* rhombohedral HfNbCSi (R3m): DFT (PBEsol) electronic DOS in a window of about ±0.2 eV centered on the Fermi energy 0.646 states/eV per atom, mean Fermi velocity ⟨vF⟩ 3.766 10⁵ m/s
* hexagonal CdGeAs₄P₂ (P6̄m2): LAK electronic DOS in a window of about ±0.2 eV centered on the Fermi energy 0.320 states/eV per atom
* orthorhombic IrCu₂NiAl₄ (Pmm2): r2SCAN meta-GGA electronic DOS in a window of about ±0.2 eV centered on the Fermi energy 0.296 states/eV per atom
* tetragonal La₂MnAlO₆ (P4/mmm): DFT (PBE) electronic DOS in a window of about ±0.2 eV centered on the Fermi energy 0.209 states/eV per atom, maximum local spin moment 2.674 μB
* cubic InBSF₄ (F4̄3m), on the lattice of InBSeF4: DFT (PBE) (remark: doubtful) electronic DOS in a window of about ±0.2 eV centered on the Fermi energy 0.129 states/eV per atom
* trigonal BaCd₂Sb₂ (P3̄m1): DFT (PBEsol) (remark: doubtful) electronic DOS in a window of about ±0.2 eV centered on the Fermi energy 0.035 states/eV per atom
* trigonal ordered Ga₀.₅Al₀.₅ (P3̄m1): DFT (PBE) electronic DOS in a window of about ±0.2 eV centered on the Fermi energy 0.397 states/eV per atom
* rhombohedral ordered Sn₀.₅Ge₀.₅ (R3̄m), +1.5% uniaxial strain along [11-20]: PBE+rVV10L electronic DOS in a window of about ±0.2 eV centered on the Fermi energy 0.064 states/eV per atom
* orthorhombic ordered Hf₀.₂₅Ti₀.₇₅N (Cmmm), +1.5% shear strain between [100] and [010]: DFT-LDA electronic DOS in a window of about ±0.2 eV centered on the Fermi energy 0.389 states/eV per atom, E_strain 1.107 meV per atom, shear stress component 2.426 GPa
* CoPd2NiGe4 (Pm), +1.5% uniaxial strain along [001], other dimensions held: LAK electronic DOS in a window of about ±0.2 eV centered on the Fermi energy 0.282 states/eV per atom
* orthorhombic AgCuNiSn (Pmm2), +3% uniaxial strain along [001]: DFT (PBE) electronic DOS in a window of about ±0.2 eV centered on the Fermi energy 0.431 states/eV per atom, E_strain 2.840 meV per atom, uniaxial stress (tension positive) 1.911 GPa
* HfWN2 (P-3m1): r2SCAN meta-GGA electronic DOS in a window of about ±0.2 eV centered on the Fermi energy 0.204 states/eV per atom
* hexagonal Mg₂AsTe₂ (P6₃/mmc), at 1.5 GPa: TPSS electronic DOS in a window of about ±0.2 eV centered on the Fermi energy 0.718 states/eV per atom
* cubic EuAg₃ (Fm3̄m): DFT (PBEsol) (remark: doubtful) electronic DOS in a window of about ±0.2 eV centered on the Fermi energy 1.168 states/eV per atom, degree of spin polarisation around EF 70.55 %
* AuCu3Ge4 (P2/m), -1.5% uniaxial strain along [100]: DFT (PBEsol) electronic DOS in a window of about ±0.2 eV centered on the Fermi energy 0.337 states/eV per atom, E_strain 1.991 meV per atom, uniaxial stress (tension positive) -2.519 GPa
* cubic Zn₃P₂ (Pn3̄m): revTPSS electronic DOS in a window of about ±0.2 eV centered on the Fermi energy 0.102 states/eV per atom